{"compound": "RbHgF2Br", "space_group": "P2_1/m", "system": "(110) facet, 3.9 Å thick layer", "method": "r²SCAN", "surface energy [J/m^2]": 0.15}
{"compound": "TiIrGe", "space_group": "P-6m2", "system": "(11-20) facet, 6.4 Å thick layer", "method": "PBEsol", "surface energy [J/m^2]": 2.16}
{"compound": "Hf4MnRh3", "space_group": "P4/mmm", "system": "(110) surface, 4.5 Å film", "method": "HISS", "remark": "doubtful: it includes the strain energy of another functional's geometry", "surface energy [J/m^2]": 1.52}
{"compound": "NbPt3Al2", "space_group": "P4/mmm", "system": "(101) facet, 8.2 Å thick layer", "method": "HSE06", "remark": "doubtful: it includes the strain energy of another functional's geometry", "surface energy [J/m^2]": 1.93}
{"compound": "RbLi2BiCl6", "space_group": "R-3", "system": "(11-20) surface, 13.1 Å film", "method": "BLYP+D3(BJ)", "remark": "doubtful: it includes the strain energy of another functional's geometry", "surface energy [J/m^2]": 0.37}
{"compound": "ScNi8P2", "space_group": "C2/m", "system": "(001) facet, 13.4 Å thick layer", "method": "MACE-MPA-0 (machine-learned potential)", "surface energy [J/m^2]": 2.08}
{"compound": "LaAs2", "space_group": "P21/c", "system": "(010) surface, 6.8 Å film", "method": "PBEsol", "surface energy [J/m^2]": 0.72}
{"compound": "Zn5S4Te", "space_group": "I-4", "system": "(100) surface, 17.4 Å film", "method": "PBEsol", "surface energy [J/m^2]": 0.92}
{"compound": "SrPd2P4", "space_group": "I4/mmm", "system": "(100) facet, 3.4 Å thick layer", "method": "HISS", "remark": "doubtful: it includes the strain energy of another functional's geometry", "surface energy [J/m^2]": 0.76}
{"compound": "CoNi2Se4", "space_group": "C2/m", "system": "(001) facet, 15.9 Å thick layer", "method": "BEEF-vdW", "remark": "doubtful: it includes the strain energy of another functional's geometry", "surface energy [J/m^2]": 0.90}
{"compound": "CaZrO3", "space_group": "R3c", "system": "(11-20) facet, 8.4 Å thick layer", "method": "MS1", "remark": "doubtful: it includes the strain energy of another functional's geometry", "surface energy [J/m^2]": 1.24}
{"compound": "NbFeNi2", "space_group": "I4/mmm", "system": "(100) facet, 5.4 Å thick layer", "method": "PBEsol", "surface energy [J/m^2]": 2.78}
{"compound": "Mn6Co5Pt", "space_group": "Immm", "system": "(001) facet, 12.1 Å thick layer", "method": "HSE06", "remark": "doubtful: it includes the strain energy of another functional's geometry", "surface energy [J/m^2]": 1.15}
{"compound": "CuAl2-type Ta2Ni", "system": "(100) facet, 12.3 Å thick layer", "method": "mBEEF", "remark": "doubtful: it includes the strain energy of another functional's geometry", "surface energy [J/m^2]": 2.81}
{"compound": "Nb2W2Mo", "space_group": "Fmm2", "system": "(010) facet, 9.0 Å thick layer", "method": "BEEF-vdW", "remark": "doubtful: it includes the strain energy of another functional's geometry", "surface energy [J/m^2]": 2.84}
{"compound": "TiAuAl", "space_group": "P6_3/mmc", "system": "(11-20) facet, 6.6 Å thick layer", "method": "HSE12s", "remark": "doubtful: it includes the strain energy of another functional's geometry", "surface energy [J/m^2]": 1.81}
{"compound": "Pt7Ag4", "space_group": "C2/m", "system": "(001) facet, 13.4 Å thick layer", "method": "PET-MAD-S 1.6 (machine-learned potential)", "surface energy [J/m^2]": 1.63}
{"compound": "SrMg2O3", "space_group": "Immm", "system": "(100) facet, 6.7 Å thick layer", "method": "r2SCAN+D3(BJ)-ATM", "surface energy [J/m^2]": 1.60}
{"compound": "CaAg4P2", "space_group": "P4_2/mnm", "system": "(001) facet, 6.1 Å thick layer", "method": "optB88-vdW", "remark": "doubtful: it includes the strain energy of another functional's geometry", "surface energy [J/m^2]": 1.02}
{"compound": "MnFe2Pt", "space_group": "I4/mmm", "system": "(100) surface, 7.2 Å film", "method": "PBEsol", "remark": "not the ground state", "surface energy [J/m^2]": 2.34}
{"compound": "Cu3O2F2", "space_group": "P2_1/c", "system": "(010) facet, 12.0 Å thick layer", "method": "r2SCAN+D3(BJ)-ATM", "remark": "doubtful: it includes the strain energy of another functional's geometry", "surface energy [J/m^2]": 0.92}
{"compound": "CaCo2B2N", "space_group": "I4/mmm", "system": "(100) surface, 3.4 Å film", "method": "PET-OMat-S (machine-learned potential)", "surface energy [J/m^2]": 1.85}
{"compound": "Ag7Cu3", "space_group": "Amm2", "system": "(010) facet, 4.0 Å thick layer", "method": "PET-OMAD-S (machine-learned potential)", "surface energy [J/m^2]": 1.27}
{"compound": "Sr2GaSbP", "space_group": "P2_1/m", "system": "(100) facet, 7.0 Å thick layer", "method": "HSE06", "remark": "doubtful: it includes the strain energy of another functional's geometry", "surface energy [J/m^2]": 0.31}
{"compound": "Sc4RuAg3", "space_group": "P4/mmm", "system": "(110) facet, 6.9 Å thick layer", "method": "r²SCAN", "surface energy [J/m^2]": 1.40}
{"compound": "HfZr3CN3", "space_group": "P4mm", "system": "(110) facet, 11.4 Å thick layer", "method": "BEEF-vdW", "remark": "doubtful: it includes the strain energy of another functional's geometry", "surface energy [J/m^2]": 1.55}
{"compound": "La2FeGe4", "space_group": "Amm2", "system": "(010) facet, 8.7 Å thick layer", "method": "MACE-MPA-0 (machine-learned potential)", "surface energy [J/m^2]": 1.09}
{"compound": "HfO2", "space_group": "C2/m", "system": "(110) surface, 8.9 Å film", "method": "LDA", "remark": "doubtful: it includes the strain energy of another functional's geometry", "surface energy [J/m^2]": 1.09}
{"compound": "CdO", "space_group": "P6_3/m", "system": "(0001) facet, 5.6 Å thick layer", "method": "PBEsol", "surface energy [J/m^2]": 0.66, "observed": "CdO (Fm-3m): mean surface energy = 0.5 J/m² (rough surface enthalpy from heat of dissolution of powder, heat of solution calorimetry)"}
{"compound": "IrSi", "space_group": "P21/c", "system": "(100) surface, 16.8 Å film", "method": "r2SCAN+rVV10", "remark": "doubtful: it includes the strain energy of another functional's geometry", "surface energy [J/m^2]": 2.05}
{"compound": "LaRh2P2", "space_group": "I4/mmm", "system": "(100) facet, 6.2 Å thick layer", "method": "optB88-vdW", "remark": "doubtful: it includes the strain energy of another functional's geometry", "surface energy [J/m^2]": 1.62}
{"compound": "CuVO3", "space_group": "Cm", "system": "(010) facet, 9.4 Å thick layer", "method": "r²SCAN", "remark": "doubtful: it includes the strain energy of another functional's geometry", "surface energy [J/m^2]": 0.93}